Compound & Space group & Case & Theory & Wavenumber of the lowest-lying optical phonon at the Brillouin zone centre (negative if imaginary) [1/cm] \\
\hline
ordered CdSe0.4Te0.6 & I-4m2, #119 & - & PET-OMAD-S+D3(BJ) (machine-learned potential) & 26.26 \\
ordered Al0.25In0.75P & P-43m, #215 & +2% strain along the [110] axis, no transverse cell relaxation & DFT (PBEsol) & 66.17 \\